Simulation summary

Crystal & Symmetry & Case & Functional & Remark & Magnetic moment [μB/atom] \\
\hline
VSiSb & P4/nmm & (100) surface, 3.5 Å film & hybrid DFT (HSE06) & - & 0.67 \\
CoPt$_2$Ni & - & slab model of the (100) surface, approximately 9 Å in thickness, {110}-oriented in the parent tetragonal frame, palladium in place of the outermost platinum & DFT (PBEsol) & - & 0.86 \\
Co3Pt3Ni2 & Immm & (100) surface, 3.6 Å film & DFT (r2SCAN) & - & 1.20 \\
cubic MoMnFeAl & F$\bar{4}$3m, No. 216 & (110) surface plane, 4.1 Å thick layer & rev-vdW-DF2 & - & 0.71 \\
monoclinic Hf$_2$VTe$_6$ & C2/m, No. 12 & - & DFT (r2SCAN) & - & 0.20 \\
tetragonal Ni$_2$MnGa & I4/mmm, No. 139 & (100) surface plane, 5.6 Å thick layer & DFT (PBEsol) & - & 1.08 \\
rhombohedral Fe$_4$Co$_3$ & R$\bar{3}$m, No. 166 & (10$\bar{1}$1) surface plane, 10.1 Å thick layer & DFT (r2SCAN) & - & 2.46 \\
MnPt2Ni9 & P-3m1 & - & PBEsol+SOC & - & 0.76 \\
tetragonal TiPd$_2$Zn$_3$ & P4mm, No. 99 & - & BEEF-vdW & - & 0.10 \\
tetragonal CrIr$_2$Rh & I$\bar{4}$m2, No. 119 & (100) surface plane, 5.6 Å thick layer & DFT (r2SCAN) & - & 0.63 \\
orthorhombic NbVO$_4$ & Pmc2$_1$, No. 26 & - & LDA+U & - & 0.33 \\
monoclinic Na$_2$UO$_3$ & C2/m, No. 12 & (010) surface plane, 5.1 Å thick layer & DFT (r2SCAN) & - & 0.33 \\
GdRu2B2 & Fddd & (010) surface, 8.9 Å film & LDA+U & - & 1.42 \\
Ru$_2$Co$_3$ & - & slab model of the (001) surface, ~13 Å slab cut parallel to {110} of the cubic parent structure, with Pd occupying the outermost Ru sites & DFT (r2SCAN) & - & 1.25 \\
CsNpCuS3 & Cmcm & - & HISS & - & 0.50 \\
tetragonal EuFCl & P4/nmm, No. 129 & (100) surface plane, 10.1 Å thick layer & DFT (PBEsol) & - & 2.33 \\
tetragonal GdFe$_2$B$_2$ & I4/mmm, No. 139 & - & hybrid DFT (HSE06) & - & 1.91 \\
orthorhombic sodium iron trifluoride & Pnma, No. 62 & - & HISS & - & 0.80 \\
tetragonal Rh$_2$CoAl$_3$ & P4/mmm, No. 123 & - & DFT (PBEsol) & - & 0.04 \\
tetragonal NpPd$_2$Ge$_2$ & I4/mmm, No. 139 & - & PBEsol+SOC & - & 0.68 \\
tetragonal La$_3$Cr$_2$N$_6$ & I4/mmm, No. 139 & (101) surface plane, 3.7 Å thick layer & hybrid DFT (HSE06) & doubtful & 0.27 \\
Fe2Pt2Ni5 & C2/m & (001) surface, 12.5 Å film & DFT (PBEsol) & - & 1.06 \\
tetragonal Pt$_2$Ni & I4$_1$/amd, No. 141 & (001) surface plane, 22.8 Å thick layer & MS-B86bl & - & 0.24 \\
Co2AlSi & - & (110) film, about 8 Å thick (on the ordered crystal's own axes), with In for the outermost Al & GAM & - & 0.18 \\
trirutile-type nickel tantalate & - & (001) surface plane, 13.5 Å thick layer & HSEsol & - & 0.22 \\
tetragonal Nb$_4$Mn$_5$Al & P4/mmm, No. 123 & (110) surface plane, 8.6 Å thick layer & BEEF-vdW & - & 0.43 \\
CrCo$_3$ & - & slab model of the (0001) surface, ≈8 Å thick, Co → Ir substitution at the outermost Co sites & PBEsol+SOC & - & 0.01 \\
protactinium(IV) chloride & - & slab model of the (001) surface, ≈8 Å thick, Cl → Br substitution at the outermost Cl sites & DFT (PBEsol) & - & 0.20 \\
Ti5Ga3 & I4/mcm & - & hybrid DFT (HSE06) & - & 0.44 \\
U2SbN2 & I4/mmm & - & PBEsol+SOC & - & 0.48 \\
tetragonal Cr$_3$Si$_4$ & I4/mmm, No. 139 & (110) surface plane, 4.3 Å thick layer & DFT (r2SCAN) & - & 0.27 \\
monoclinic WNi$_4$ & C2/m, No. 12 & - & DFT (r2SCAN) & - & 0.49 \\